{"compound": "NbKF6", "space_group": "Cmcm", "method": "PBE", "density ρ [g/cc]": 1.86, "energy relative to competing phases [meV per atom]": 17, "cohesive energy per atom [eV/atom]": 5.03}
{"compound": "Fe2Co2Cs3O8", "space_group": "P-4", "method": "r2SCAN+rVV10", "density ρ [g/cc]": 4.47, "cohesive energy per atom [eV/atom]": 4.61}
{"compound": "VCs3Br2Cl3", "space_group": "Cmcm", "method": "r2SCAN+U", "density ρ [g/cc]": 3.75, "energy relative to competing phases [meV per atom]": 46}
{"compound": "Au4AgRb4Cs", "space_group": "P4/mmm", "method": "r2SCAN", "density ρ [g/cc]": 6.33, "cohesive energy per atom [eV/atom]": 2.25, "Fermi-level density of states [per eV per atom]": 0.052}
{"compound": "GaSe", "space_group": "P-6m2", "method": "PBE", "density ρ [g/cc]": 4.29, "energy relative to competing phases [meV per atom]": -92, "cohesive energy per atom [eV/atom]": 3.22, "measured": "GaSe (hexagonal): density = 5.03 g/cm³ (300 K)"}
{"compound": "CuBiOI2", "space_group": "P4/nmm", "method": "r2SCAN+rVV10", "density ρ [g/cc]": 7.17, "energy relative to competing phases [meV per atom]": 12, "cohesive energy per atom [eV/atom]": 3.21}
{"compound": "NpNa3O4", "space_group": "Fmmm", "method": "r2SCAN", "density ρ [g/cc]": 5.82, "energy relative to competing phases [meV per atom]": -26, "cohesive energy per atom [eV/atom]": 4.91}
{"compound": "alpha-VAgO3", "method": "r2SCAN+U", "density ρ [g/cc]": 4.75, "energy relative to competing phases [meV per atom]": 7, "measured": "VAgO3 (orthorhombic): density = 5200 kg/m³"}
{"compound": "SrLa2O5", "space_group": "P63/mmc", "method": "r2SCAN", "density ρ [g/cc]": 5.67, "energy relative to competing phases [meV per atom]": 111, "cohesive energy per atom [eV/atom]": 5.97}
{"compound": "Na4LiF5", "space_group": "I4/mmm", "method": "r2SCAN", "density ρ [g/cc]": 2.82, "energy relative to competing phases [meV per atom]": 35, "cohesive energy per atom [eV/atom]": 3.99}
{"compound": "Co3Mg7O9", "space_group": "P4/mmm", "method": "r2SCAN", "density ρ [g/cc]": 4.55, "cohesive energy per atom [eV/atom]": 5.09, "Fermi-level density of states [per eV per atom]": 0.181}
{"compound": "BS2ClF6", "space_group": "P1", "method": "rev-vdW-DF2", "density ρ [g/cc]": 2.14}
{"compound": "AuEuGe", "space_group": "Imm2", "method": "PBE", "density ρ [g/cc]": 10.30, "energy relative to competing phases [meV per atom]": -30, "cohesive energy per atom [eV/atom]": 3.67, "Fermi-level density of states [per eV per atom]": 0.63}
{"compound": "Fe2Co3F15", "space_group": "P-1", "method": "r2SCAN+U", "density ρ [g/cc]": 3.45, "energy relative to competing phases [meV per atom]": 13}
{"compound": "Ga2Ir3Sr", "space_group": "P6/mmm", "method": "PBEsol", "density ρ [g/cc]": 12.74, "Fermi-level density of states [per eV per atom]": 0.59}
{"compound": "Al2SrSi2", "space_group": "P-3m1", "method": "r2SCAN", "density ρ [g/cc]": 2.90, "energy relative to competing phases [meV per atom]": -78, "cohesive energy per atom [eV/atom]": 4.02, "Fermi-level density of states [per eV per atom]": 0.08}